Calculations on gaseous SiMeF2 (name: difluoro(methyl)silicon) with ωB97M-V//ωB97X-D3(BJ) yield an E(cation, optimized) − E(cation, neutral geometry) of -1.28 eV and a ΔE_relax (anion, neutral geometry → anion geometry) of -0.63 eV. With ωB97M-V//ωB97X-D3(BJ), we obtain for gaseous MoCp(NH2) (name: amido(cyclopentadienyl)molybdenum) an E(cation, optimized) − E(cation, neutral geometry) of -0.25 eV and a ΔE_relax (anion, neutral geometry → anion geometry) of -0.05 eV. Calculations on gaseous CrO2H(OiPr) (name: hydrido(isopropoxo)dioxochromium) with ωB97M-V//ωB97X-D3(BJ) yield an energy change of the cation on relaxation from the neutral geometry (with rearrangement) of -3.92 eV and a ΔE_relax (anion, neutral geometry → anion geometry) of -0.57 eV. With ωB97M-V//ωB97X-D3(BJ), we obtain for gaseous Cu(NEt2) (name: (diethylamido)copper) an E(cation, optimized) − E(cation, neutral geometry) of -0.24 eV and a ΔE_relax (anion, neutral geometry → anion geometry) of -0.06 eV. With ωB97M-V//ωB97X-D3(BJ), we obtain for gaseous W(NtBu)2(NMe2)2 (name: bis(tert-butylimido)bis(dimethylamido)tungsten (BTBMW)) an E(cation, optimized) − E(cation, neutral geometry) of -0.10 eV. With ωB97M-V//ωB97X-D3(BJ), we obtain for gaseous BiS (name: bismuth monosulfide) an E(cation, optimized) − E(cation, neutral geometry) of -0.06 eV and a ΔE_relax (anion, neutral geometry → anion geometry) of -0.13 eV. Calculations on gaseous AlMe3(thf) (name: trimethyl(tetrahydrofuran)aluminium) with ωB97M-V//ωB97X-D3(BJ) yield an E(cation, optimized) − E(cation, neutral geometry) of -1.06 eV. Calculations on gaseous RhCp(NH3) (name: ammine(cyclopentadienyl)rhodium) with ωB97M-V//ωB97X-D3(BJ) yield an E(cation, optimized) − E(cation, neutral geometry) of -0.31 eV. Calculations on gaseous BMe2(NEt2) (name: (diethylamino)dimethylborane) with ωB97M-V//ωB97X-D3(BJ) yield an E(cation, optimized) − E(cation, neutral geometry) of -0.42 eV. With ωB97M-V//ωB97X-D3(BJ), we obtain for gaseous TiHCl (name: chlorohydridotitanium) an E(cation, optimized) − E(cation, neutral geometry) of -0.31 eV. Calculations on gaseous MgH(tBu) (name: (tert-butyl)hydridomagnesium) with ωB97M-V//ωB97X-D3(BJ) yield an E(cation, optimized) − E(cation, neutral geometry) of -0.66 eV. With ωB97M-V//ωB97X-D3(BJ), we obtain for gaseous NbF5(NH3) (name: amminepentafluoroniobium) an energy of the optimised cation (weakly bound fragments) relative to the cation at the neutral geometry of -2.62 eV and a ΔE_relax (anion, neutral geometry → anion geometry) of -0.79 eV. With ωB97M-V//ωB97X-D3(BJ), we obtain for gaseous YCl3(CO) (name: carbonyltrichloroyttrium) an E(cation, optimized) − E(cation, neutral geometry) of -0.95 eV and a ΔE_relax (anion, neutral geometry → anion geometry) of -0.96 eV. Calculations on gaseous TaBr (name: tantalum monobromide) with ωB97M-V//ωB97X-D3(BJ) (remark: a ground state's spin is unsure) yield an E(cation, optimized) − E(cation, neutral geometry) of -0.08 eV. Calculations on gaseous SnMe3(O2CH) (name: (formato)trimethyltin) with ωB97M-V//ωB97X-D3(BJ) yield an E(cation, optimized) − E(cation, neutral geometry) of -1.42 eV. Calculations on gaseous SOF4 (name: thionyl tetrafluoride) with ωB97M-V//ωB97X-D3(BJ) yield an E(cation, optimized) − E(cation, neutral geometry) of -1.10 eV. Calculations on gaseous MoO2(NH2) (name: amidodioxomolybdenum) with ωB97M-V//ωB97X-D3(BJ) yield an E(cation, optimized) − E(cation, neutral geometry) of -0.32 eV and a ΔE_relax (anion, neutral geometry → anion geometry) of -0.15 eV. With ωB97M-V//ωB97X-D3(BJ), we obtain for gaseous Ru(CO)4(PMe3) (name: tetracarbonyl(trimethylphosphine)ruthenium) an E(cation, optimized) − E(cation, neutral geometry) of -1.05 eV. With ωB97M-V//ωB97X-D3(BJ), we obtain for gaseous ZrCl4(NMe3) (name: tetrachloro(trimethylamine)zirconium) an energy of the optimised cation (weakly bound fragments) relative to the cation at the neutral geometry of -2.05 eV and a ΔE_relax (anion, neutral geometry → anion geometry) of -0.45 eV. Calculations on gaseous XeF4 (name: xenon tetrafluoride) with ωB97M-V//ωB97X-D3(BJ) yield an E(cation, optimized) − E(cation, neutral geometry) of -0.69 eV and a ΔE_relax (anion, neutral geometry → anion geometry) of -2.00 eV. Calculations on gaseous ZrF4 (name: zirconium tetrafluoride) with ωB97M-V//ωB97X-D3(BJ) yield an E(cation, optimized) − E(cation, neutral geometry) of -1.25 eV. With ωB97M-V//ωB97X-D3(BJ), we obtain for gaseous Si(nPr) (name: propylsilicon) an E(cation, optimized) − E(cation, neutral geometry) of -0.29 eV and a ΔE_relax (anion, neutral geometry → anion geometry) of -0.08 eV. With ωB97M-V//ωB97X-D3(BJ), we obtain for gaseous CrOBr (name: bromooxochromium) (remark: a ground state's spin is unsure; spin-contaminated) an E(cation, optimized) − E(cation, neutral geometry) of -0.25 eV. Calculations on gaseous NiPr (name: isopropylnitrene) with ωB97M-V//ωB97X-D3(BJ) yield an energy change of the cation on relaxation from the neutral geometry (with rearrangement) of -3.82 eV and a ΔE_relax (anion, neutral geometry → anion geometry) of -0.11 eV. Calculations on gaseous SrH2 (name: strontium dihydride) with ωB97M-V//ωB97X-D3(BJ) yield an energy change of the cation on relaxation from the neutral geometry (with rearrangement) of -2.41 eV and a ΔE_relax (anion, neutral geometry → anion geometry) of -0.08 eV. Calculations on gaseous Mo(CO)(PH3) (name: carbonyl(phosphine)molybdenum) with ωB97M-V//ωB97X-D3(BJ) (remark: a ground state's spin is unsure; the neutral has a lower form) yield an E(cation, optimized) − E(cation, neutral geometry) of -0.77 eV. With ωB97M-V//ωB97X-D3(BJ), we obtain for gaseous CuFCl (name: chlorofluorocopper) (remark: a ground state's spin is unsure) an E(cation, optimized) − E(cation, neutral geometry) of -0.10 eV. With ωB97M-V//ωB97X-D3(BJ), we obtain for gaseous InH2F (name: fluorodihydridoindium) an energy change of the cation on relaxation from the neutral geometry (with rearrangement) of -3.22 eV and a ΔE_relax (anion, neutral geometry → anion geometry) of -0.56 eV. Calculations on gaseous ZrCpH2 (name: (cyclopentadienyl)dihydridozirconium) with ωB97M-V//ωB97X-D3(BJ) yield an E(cation, optimized) − E(cation, neutral geometry) of -0.40 eV and a ΔE_relax (anion, neutral geometry → anion geometry) of -0.16 eV. Calculations on gaseous GeH(OH) (name: hydrido(hydroxo)germanium) with ωB97M-V//ωB97X-D3(BJ) yield an E(cation, optimized) − E(cation, neutral geometry) of -0.27 eV and a ΔE_relax (anion, neutral geometry → anion geometry) of -0.14 eV. Calculations on gaseous Sn(OH)(acac) (name: (acetylacetonato)(hydroxo)tin) with ωB97M-V//ωB97X-D3(BJ) yield an E(cation, optimized) − E(cation, neutral geometry) of -0.81 eV and a ΔE_relax (anion, neutral geometry → anion geometry) of -0.36 eV. With ωB97M-V//ωB97X-D3(BJ), we obtain for gaseous c-C4H7F (name: fluorocyclobutane) an E(cation, optimized) − E(cation, neutral geometry) of -1.17 eV.